According to PBE0-D3(BJ), the gas-phase reaction Si3H8 → SiH3SiH2 + SiH3 (remark: not checked against measurements) has a heat of reaction, ΔH, at 298 K of 305.3 kJ/mol and a Δ_rS(298 K, 1 bar) of 166 J/(mol K). At the CCSD(T)//PBE0-D3(BJ) level, the gas-phase reaction Ga(OMe) → GaH + HCHO (remark: not checked against measurements) shows a ΔrH(298 K) of 212.8 kJ/mol. At the r²SCAN-D4//PBE0-D3(BJ) level, the gas-phase reaction PEt3 → PHEt2 + C2H4 (remark: not checked against measurements) shows a ΔrH(298 K) of 119.7 kJ/mol. According to ωB97M-V//ωB97X-D3(BJ), the gas-phase reaction CH3CH2OH + Si(OCH3)(OSiH3)3 → Si(OH)(OSiH3)3 + CH3CH2OCH3 (second reactant: a molecular model of a methoxy group; surface modeled: silica) (remark: not checked against measurements) has a reaction enthalpy ΔH_r (298 K) of -16.3 kJ/mol, a ΔG of reaction at 100 °C and 1 bar of -15.8 kJ/mol, a ΔG of reaction at 200 °C and 1 bar of -16.2 kJ/mol, a ΔG of reaction at 300 °C and 1 bar of -16.8 kJ/mol and a ΔG of reaction at 400 °C and 1 bar of -17.4 kJ/mol. According to ωB97M-V//ωB97X-D3(BJ), the gas-phase reaction SiCl3(CH2CH2CH3) + Si(OH)2(OSiH3)2 → Si(OH)(OSiH3)2(OSiCl2(CH2CH2CH3)) + HCl (second reactant: a molecular model of a geminal silanol; surface modeled: silica) (remark: not checked against measurements) has a reaction enthalpy ΔH_r (298 K) of -43.1 kJ/mol, a ΔG of reaction at 100 °C and 1 bar of -19.8 kJ/mol, a ΔG of reaction at 200 °C and 1 bar of -13.1 kJ/mol, a ΔG of reaction at 300 °C and 1 bar of -6.4 kJ/mol and a ΔG of reaction at 400 °C and 1 bar of 0.3 kJ/mol. At the optB88-vdW//PBE0-D3(BJ) level, the gas-phase reaction Ni(acac)2 → Ni(acac)(CH3) + CH3C(O)CHCO (acac: acetylacetonate) (remark: not checked against measurements; a ground state's spin is unsure) shows a heat of reaction, ΔH, at 298 K of 314.1 kJ/mol. At the r²SCAN-D4//ωB97X-D3(BJ) level, the gas-phase reaction Ru(C2H5)Cp(CO)2 + Si(OH)(NH2)3 → Ru(OSi(NH2)3)(C2H5)(CO)2 + CpH (second reactant: a molecular model of a silanol on nitride; surface modeled: silicon nitride) (remark: not checked against measurements; the new group bends back onto the metal, which a surface may not allow) shows a reaction enthalpy ΔH_r (298 K) of 76.8 kJ/mol. At the ωB97M(2)//PBE0-D3(BJ) level, the gas-phase reaction SiMe3(iBu) → SiHMe3 + Me2C=CH2 (remark: not checked against measurements) shows a ΔrH(298 K) of 106.7 kJ/mol.